Calculations on Pd2 Sc1 Zn3 in P6/mmm, #191 with BEEF-vdW yield a D(E) averaged from about 0.4 eV below to about 0.4 eV above EF of 0.557 states/eV per atom.
Calculations on Ca1 Si4 Sr1 in P-3m1, #164 with GGA-PBEsol yield a D(E) averaged from about 0.4 eV below to about 0.4 eV above EF of 0.222 states/eV per atom.
Calculations on Al substituting for Si (4-fold site) in La2Pd4AgSi3 in P-4m2 (1 in 12) with GGA-PBEsol yield a D(E) averaged from about 0.4 eV below to about 0.4 eV above EF of 0.597 states/eV per atom.
Calculations on Cl_Se in In2 Se1 Te1 in R-3m, #166 (1-in-7 replacement) with r²SCAN yield a D(E) averaged from about 0.4 eV below to about 0.4 eV above EF of 0.453 states/eV per atom.
With GGA-PBEsol, we obtain for Mn_V in Ge3 Ti4 V1 in C2/c, #15 (1-in-4 replacement) a D(E) averaged from about 0.4 eV below to about 0.4 eV above EF of 0.854 states/eV per atom.
Calculations on Ga1 O2 Pd1 in P6_3/mmc, #194 with LAK yield a D(E) averaged from about 0.4 eV below to about 0.4 eV above EF of 0.129 states/eV per atom.
Calculations on neutral C_i in C1 In2 Ni6 in Fm-3m, #225 (cell size N_atoms = 36) with HISS yield a D(E) averaged from about 0.4 eV below to about 0.4 eV above EF of 0.363 states/eV per atom.
With LDA, we obtain for Pd substituting for Co in SrCo2Ga9 in P6/mmm (1 in 4) a D(E) averaged from about 0.4 eV below to about 0.4 eV above EF of 0.301 states/eV per atom.
With r²SCAN+rVV10, we obtain for Ge substituting for Ni (site 1 of 3) in MgNi2O4 in C2/m (1 in 8) (remark: doubtful: the average over energy may be far from the value at the Fermi level itself, and can even change the other way) a D(E) averaged from about 0.4 eV below to about 0.4 eV above EF of 0.168 states/eV per atom.
Calculations on Pb_Ru in CsCl-type VRu (1-in-16 replacement) with GGA-PBEsol yield a D(E) averaged from about 0.4 eV below to about 0.4 eV above EF of 1.556 states/eV per atom.
With r²SCAN+SOC, we obtain for Na_Zr in zirconium monosulfide in P4/nmm, #129 (1-in-16 replacement) a D(E) averaged from about 0.4 eV below to about 0.4 eV above EF of 0.515 states/eV per atom.
Calculations on Pb_Sn in Ni5 Pt1 Sn2 in I4/mmm, #139 (1-in-8 replacement) with GGA-PBEsol yield a D(E) averaged from about 0.4 eV below to about 0.4 eV above EF of 0.750 states/eV per atom.
Calculations on neutral Mn_Ge in C1 Ge2 La2 Mn2 in C2/m, #12 (cell size N_atoms = 28) with r²SCAN yield a D(E) averaged from about 0.4 eV below to about 0.4 eV above EF of 0.687 states/eV per atom, a near-EF spin polarization of -12.21 %, a M_tot per cell of 27.92 Bohr magnetons and a highest spin magnetic moment among all atomic sites of 3.669 Bohr magnetons.
Calculations on Ge3 Mo2 in C2/m, #12 with LDA yield a D(E) averaged from about 0.4 eV below to about 0.4 eV above EF of 0.581 states/eV per atom.
With HSE, we obtain for neutral V_B in B2 Ba1 Co2 in I4/mmm, #139 (cell size N_atoms = 25) a D(E) averaged from about 0.4 eV below to about 0.4 eV above EF of 0.361 states/eV per atom.
Calculations on SrAu6Ga2 in C2/m with v2-sregTM yield a D(E) averaged from about 0.4 eV below to about 0.4 eV above EF of 0.349 states/eV per atom.
With r²SCAN+SOC, we obtain for Mo substituting for Zr (8-fold site) in Mn5Si3-type Zr5Si3 in P63/mcm (1 in 20) a D(E) averaged from about 0.4 eV below to about 0.4 eV above EF of 0.502 states/eV per atom.
Calculations on neutral N_i in C1 Se1 Ti1 Zr1 in P-6m2, #187 (cell size N_atoms = 32) with OFR2 yield a D(E) averaged from about 0.4 eV below to about 0.4 eV above EF of 0.319 states/eV per atom.
With HSE03, we obtain for Co8 Cu2 Ni1 in C2/m, #12 a D(E) averaged from about 0.4 eV below to about 0.4 eV above EF of 0.374 states/eV per atom, a near-EF spin polarization of -42.22 % and a highest spin magnetic moment among all atomic sites of 2.109 Bohr magnetons.
Calculations on Pt substituting for Rh in U2Rh2In in P4/mbm (25% Pt) with LDA yield a D(E) averaged from about 0.4 eV below to about 0.4 eV above EF of 2.504 states/eV per atom, a near-EF spin polarization of 34.43 %, a M_tot per cell of 3.279 Bohr magnetons and a highest spin magnetic moment among all atomic sites of 0.952 Bohr magnetons.
With GGA-PBEsol, we obtain for Zn_Pt in Cu4 Pt3 in R3, #146 (8.33% Zn substitution) a D(E) averaged from about 0.4 eV below to about 0.4 eV above EF of 0.546 states/eV per atom.
Calculations on B4 Ti3 in Immm, #71 with r²SCAN+rVV10 yield a D(E) averaged from about 0.4 eV below to about 0.4 eV above EF of 0.363 states/eV per atom.
Calculations on neutral V_B in B1 Ca1 Ru1 in P4/nmm, #129 (cell size N_atoms = 24) with rSCAN yield a D(E) averaged from about 0.4 eV below to about 0.4 eV above EF of 0.684 states/eV per atom.
Calculations on Ta_Ge in dinickel germanide in P6_3/mmc, #194 (8.33% Ta substitution) with HSE yield a D(E) averaged from about 0.4 eV below to about 0.4 eV above EF of 0.368 states/eV per atom.
Calculations on a neutral C vacancy (site 2 of 6) in TiMoSiC3 in P3m1 (48-atom cell) with r²SCAN yield a D(E) averaged from about 0.4 eV below to about 0.4 eV above EF of 0.201 states/eV per atom.
With AM05, we obtain for L12 titanium trialuminide a D(E) averaged from about 0.4 eV below to about 0.4 eV above EF of 0.560 states/eV per atom.
Calculations on SrBiAs in C2/c with r²SCAN (remark: doubtful) yield a D(E) averaged from about 0.4 eV below to about 0.4 eV above EF of 0.324 states/eV per atom.
Calculations on neutral V_Sr in In3 Sr2 in Fdd2, #43 (cell size N_atoms = 30) with HSE yield a D(E) averaged from about 0.4 eV below to about 0.4 eV above EF of 0.500 states/eV per atom.
With rev-vdW-DF2, we obtain for Pd substituting for Ni in Ru2NiCu in P2/m (1 in 8) a D(E) averaged from about 0.4 eV below to about 0.4 eV above EF of 1.237 states/eV per atom.
Calculations on Se substituting for W in WAs2 in C2/m (1 in 12) with GGA-PBEsol yield a D(E) averaged from about 0.4 eV below to about 0.4 eV above EF of 0.396 states/eV per atom.
Calculations on P_S (next to 2 La and 4 Y) in La3 S8 Y5 in R-3m, #166 (1-in-16 replacement) with HSE yield a D(E) averaged from about 0.4 eV below to about 0.4 eV above EF of 0.391 states/eV per atom.
Calculations on Au3 Cu1 Ni2 Sn6 in P-31m, #162 with GGA-PBEsol yield a D(E) averaged from about 0.4 eV below to about 0.4 eV above EF of 0.397 states/eV per atom, a shear modulus (VRH average) of 40.48 GPa, a Hill Young's modulus EH of 107.7 GPa, a C11 of 145.1 GPa, a C12 of 87.34 GPa and a C13 of 74.81 GPa.